Calculated properties

We ran LAK on r²SCAN geometries on an O atom (bonded to 3 Ga; 3.35 Å from the defect) at an O vacancy holding one H (charge -1; as H on metal; the missing O was bonded to 3 Ga; nearest metals Ga at 1.7 Å, Ga at 1.8 Å, Ga at 2.5 Å, Ga at 3.0 Å and Ga at 3.7 Å) in Ga2O3 (amorphous) (remark: such values missed their lab check; a learned potential made the glass; metals trap two of the electrons, and in HSE06 such forms are almost never as stable as charge +1) and found that its quadrupole coupling C_Q of ¹⁷O is 5.68 MHz.

We ran r2SCAN meta-GGA on an O atom (bonded to 1 In, 1 Ga and 1 Zn at 1.89 to 2.12 Å) in InGaZnO4 (amorphous) (quenched sample no. 1, free of defects) (remark: such values missed their lab check; a learned potential made the glass) and found that its quadrupole coupling C_Q of ¹⁷O is -3.04 MHz and its field-gradient asymmetry η is 0.79.

When an O atom (bonded to 1 In and 3 Zn; 2.66 Å from the defect) at an O vacancy holding two H (charge 0; as two H on metals; the missing O was bonded to 2 In and 2 Zn; nearest metals Zn at 1.9 Å, In at 2.1 Å, In at 2.2 Å, Zn at 3.0 Å and Zn at 3.3 Å) in amorphous ternary oxide containing indium and zinc in a mole ratio of 1 to 2 is calculated with r2SCAN meta-GGA (remark: such values missed their lab check; a learned potential made the glass), the quadrupole coupling C_Q of ¹⁷O is 1.45 MHz and the field-gradient asymmetry η is 0.77.

When an O atom (bonded to 1 In, 1 Ga and 1 Zn; 2.60 Å from the defect) at an O vacancy (charge 0; the missing O was bonded to 1 In, 1 Ga and 1 Zn; nearest metals Ga at 1.4 Å, In at 1.8 Å, Zn at 2.5 Å, In at 3.5 Å and In at 3.5 Å) in amorphous In-Ga-Zn-O (In:Ga:Zn = 1:1:4) is calculated with r2SCAN meta-GGA (remark: such values missed their lab check; a learned potential made the glass), the quadrupole coupling C_Q of ¹⁷O is 4.19 MHz and the field-gradient asymmetry η is 0.56.

We ran HSE06 on r²SCAN geometries on an O atom (bonded to 1 In, 1 Ga and 1 Zn at 1.89 to 2.08 Å) in amorphous In-Ga-Zn-O (In:Ga:Zn = 1:1:2) (quenched sample no. 5, free of defects) (remark: such values missed their lab check; a learned potential made the glass; the sign means little, as η is near 1) and found that its quadrupole coupling C_Q of ¹⁷O is 4.42 MHz.

We ran LAK on r²SCAN geometries on an O atom (bonded to 3 In; 2.93 Å from the defect) at an O vacancy holding one H (charge +1; as H on metal; the missing O was bonded to 4 In; nearest metals In at 2.0 Å, In at 2.4 Å, In at 2.5 Å, In at 2.6 Å and In at 3.2 Å) in amorphous ternary oxide containing indium and gallium in a mole ratio of 3 to 1 (remark: such values missed their lab check; a learned potential made the glass) and found that its quadrupole coupling C_Q of ¹⁷O is 4.99 MHz.

We ran r2SCAN meta-GGA on an O atom (bonded to 2 In and 2 Ga at 2.00 to 2.17 Å) in amorphous ternary oxide containing indium and gallium in a mole ratio of 2 to 1 (quenched sample no. 2, free of defects) (remark: such values missed their lab check; a learned potential made the glass) and found that its quadrupole coupling C_Q of ¹⁷O is 2.56 MHz and its field-gradient asymmetry η is 0.59.

We ran LAK on r²SCAN geometries on an O atom (bonded to 3 In; 3.75 Å from the defect) at interstitial H (charge +1; as a hydroxyl; nearest metals In at 2.6 Å, Zn at 2.6 Å, In at 2.6 Å, In at 2.6 Å and In at 2.7 Å) in amorphous In-Ga-Zn-O (In:Ga:Zn = 5:1:3) (remark: such values missed their lab check; a learned potential made the glass) and found that its quadrupole coupling C_Q of ¹⁷O is 5.03 MHz.

When an O atom (bonded to 1 Ga and 2 Zn; to 1 Ga and 3 Zn without the defect; 2.79 Å from the defect) at an O vacancy holding one H (charge -1; as H on metal; the missing O was bonded to 4 Zn; nearest metals Zn at 1.6 Å, Zn at 1.8 Å, Zn at 1.9 Å, Zn at 2.1 Å and Zn at 2.9 Å) in amorphous Ga-Zn oxide (Ga:Zn = 1:2) is calculated with r2SCAN meta-GGA (remark: such values missed their lab check; a learned potential made the glass; it may ionize in a larger cell; metals trap two of the electrons, and in HSE06 such forms are almost never as stable as charge +1), the quadrupole coupling C_Q of ¹⁷O is 4.27 MHz and the field-gradient asymmetry η is 0.20.

When an O atom (neighbours In at 2.08 Å (which has 4 O), In at 2.09 Å (5 O), In at 2.21 Å (6 O); 2.28 Å from the defect) at an O vacancy (charge +2; the missing O was bonded to 4 In; nearest metals In at 2.3 Å, In at 2.3 Å, In at 2.6 Å, In at 2.6 Å and In at 3.3 Å) in amorphous In-Ga-Zn-O (In:Ga:Zn = 4:2:3) is calculated with LAK on r²SCAN geometries (remark: such values missed their lab check; a learned potential made the glass), the quadrupole coupling C_Q of ¹⁷O is 4.84 MHz and the field-gradient asymmetry η is 0.78.

When an O atom (bonded to 2 In and 1 Zn at 1.92 to 2.10 Å) in amorphous In-Ga-Zn-O (In:Ga:Zn = 3:1:2) (quenched sample no. 1, free of defects) is calculated with LAK on r²SCAN geometries (remark: such values missed their lab check; a learned potential made the glass), the quadrupole coupling C_Q of ¹⁷O is 3.65 MHz.

When an O atom (bonded to 1 In and 2 Ga; 2.64 Å from the defect) at an O vacancy holding one H (charge +1; as H on metal; the missing O was bonded to 1 In, 1 Ga and 2 Zn; nearest metals Ga at 1.8 Å, Zn at 1.9 Å, In at 2.4 Å, Zn at 2.6 Å and Ga at 3.6 Å) in amorphous In-Ga-Zn-O (In:Ga:Zn = 1:3:2) is calculated with LAK on r²SCAN geometries (remark: such values missed their lab check; a learned potential made the glass), the quadrupole coupling C_Q of ¹⁷O is 5.30 MHz.

When an O atom (bonded to 4 In; 3.66 Å from the defect) at an O vacancy holding two H (charge 0; as two H on metals; the missing O was bonded to 4 In; nearest metals In at 2.1 Å, In at 2.4 Å, In at 2.7 Å, In at 2.8 Å and In at 3.5 Å) in In2O3 (amorphous) is calculated with LAK on r²SCAN geometries (remark: such values missed their lab check; a learned potential made the glass; includes a lasting rearrangement of the glass), the quadrupole coupling C_Q of ¹⁷O is -3.06 MHz.

We ran LAK on r²SCAN geometries on an O atom (bonded to 4 Zn; 3.63 Å from the defect) at interstitial H (charge -1; as H on metal; nearest metals Zn at 1.6 Å, Zn at 1.9 Å, Zn at 2.4 Å, Zn at 2.4 Å and Zn at 2.9 Å) in amorphous ternary oxide containing indium and zinc in a mole ratio of 1 to 5 (remark: such values missed their lab check; a learned potential made the glass; usually not the lowest form at this charge) and found that its quadrupole coupling C_Q of ¹⁷O is -2.31 MHz.

When an O atom (bonded to 2 In and 2 Zn; 3.22 Å from the defect) at interstitial H (charge +1; as a hydroxyl; nearest metals Zn at 2.4 Å, Zn at 2.5 Å, Zn at 2.5 Å, Zn at 2.5 Å and In at 2.6 Å) in amorphous ternary oxide containing indium and zinc in a mole ratio of 1 to 3 is calculated with LAK on r²SCAN geometries (remark: such values missed their lab check; a learned potential made the glass), the quadrupole coupling C_Q of ¹⁷O is -1.19 MHz.

We ran HSE06 on r²SCAN geometries on an O atom (bonded to 2 In and 2 Zn at 2.04 to 2.22 Å) in amorphous ternary oxide containing indium and zinc in a mole ratio of 2 to 1 (quenched sample no. 1, free of defects) (remark: such values missed their lab check; a learned potential made the glass) and found that its quadrupole coupling C_Q of ¹⁷O is 3.83 MHz.

When an O atom (bonded to 3 In and 1 Zn; to 3 In without the defect; 2.90 Å from the defect) at an O vacancy (charge 0; the missing O was bonded to 3 In and 1 Ga; nearest metals In at 1.4 Å, Ga at 2.1 Å, In at 2.3 Å, In at 2.6 Å and Zn at 3.3 Å) in amorphous In-Ga-Zn-O (In:Ga:Zn = 3:2:1) is calculated with r2SCAN meta-GGA (remark: such values missed their lab check; a learned potential made the glass; it may ionize in a larger cell; the sign means little, as η is near 1), the quadrupole coupling C_Q of ¹⁷O is 2.84 MHz and the field-gradient asymmetry η is 0.92.

When an O atom (bonded to 2 Ga and 1 Zn at 1.84 to 2.00 Å) in amorphous ternary oxide containing gallium and zinc in a mole ratio of 1 to 1 (quenched sample no. 1, free of defects) is calculated with r2SCAN meta-GGA (remark: such values missed their lab check; a learned potential made the glass), the quadrupole coupling C_Q of ¹⁷O is 5.74 MHz and the field-gradient asymmetry η is 0.12.

When an O atom (bonded to 2 In and 2 Ga at 1.88 to 2.40 Å) in amorphous In-Ga oxide (In:Ga = 1:5) (defect-free, quenched sample 2) is calculated with HSE06 on r²SCAN geometries (remark: such values missed their lab check; a learned potential made the glass), the quadrupole coupling C_Q of ¹⁷O is -4.20 MHz.

When an O atom (bonded to 2 In and 1 Zn; 2.84 Å from the defect) at an O vacancy (charge 0; the missing O was bonded to 3 In and 1 Ga; nearest metals Ga at 1.8 Å, In at 2.0 Å, In at 2.4 Å, In at 2.5 Å and Ga at 3.5 Å) in amorphous In-Ga-Zn oxide (In:Ga:Zn = 2:1:2) is calculated with HSE06 on r²SCAN geometries (remark: such values missed their lab check; a learned potential made the glass), the quadrupole coupling C_Q of ¹⁷O is 6.25 MHz.

When an O atom (bonded to 4 Zn; 3.80 Å from the defect) at interstitial H (charge +1; as a hydroxyl; nearest metals Zn at 2.4 Å, Zn at 2.5 Å, Zn at 2.5 Å, Zn at 2.6 Å and Ga at 2.8 Å) in amorphous In-Ga-Zn-O (In:Ga:Zn = 1:3:6) is calculated with LAK on r²SCAN geometries (remark: such values missed their lab check; a learned potential made the glass), the quadrupole coupling C_Q of ¹⁷O is 3.05 MHz.

We ran LAK on r²SCAN geometries on an O atom (bonded to 2 In and 1 Ga; to 3 In and 1 Ga without the defect; 2.19 Å from the defect) at an O vacancy holding one H (charge +1; as H on metal; the missing O was bonded to 1 In and 2 Ga; nearest metals Ga at 2.0 Å, In at 2.0 Å, Ga at 2.4 Å, Ga at 3.5 Å and Zn at 3.5 Å) in amorphous In-Ga-Zn-O (In:Ga:Zn = 2:3:1) (remark: such values missed their lab check; a learned potential made the glass; the sign means little, as η is near 1) and found that its quadrupole coupling C_Q of ¹⁷O is -4.04 MHz.

We ran HSE06 on r²SCAN geometries on an O atom (neighbours Zn at 1.96 Å (which has 4 O), Zn at 2.23 Å (5 O), In at 2.24 Å (4 O), In at 2.28 Å (6 O); 2.89 Å from the defect) at an O vacancy holding one H (charge +1; as H on metal; the missing O was bonded to 2 In and 1 Ga; nearest metals In at 2.1 Å, In at 2.4 Å, Zn at 2.6 Å, Ga at 2.7 Å and Zn at 3.1 Å) in amorphous In-Ga-Zn-O (In:Ga:Zn = 2:1:1) (remark: such values missed their lab check; a learned potential made the glass; the sign means little, as η is near 1) and found that its quadrupole coupling C_Q of ¹⁷O is 1.09 MHz and its field-gradient asymmetry η is 0.92.